Computed values

We ran r²SCAN on HSE06 geometries on C on O's site next to Ti on Hf's site in monoclinic HfO2 (space group P21/c) (charge +1, spin 1/2, on the O site with 3 Hf at a mean 2.08 Å, about C1 symmetry, nucleus: O with 3 Hf at 2.03 to 2.13 Å, 2.82 Å from the atom with the most spin) (remark: this charge is never the stable one) and found that its ¹⁷O quadrupole coupling constant is 0.72 MHz and its spin density integrated over the atom's Voronoi cell is 0.035 electrons. When lithium replacing aluminum (LiAl) in corundum (Al$_2$O$_3$) (charge -1, spin 1/2, about C1 symmetry, nucleus: O with 4 Al at 1.87 to 2.01 Å, 2.49 Å from the atom with the most spin) is calculated with r²SCAN on HSE06 geometries, the ¹⁷O quadrupole coupling constant is -0.97 MHz and the spin density integrated over the atom's Voronoi cell is 0.130 electrons.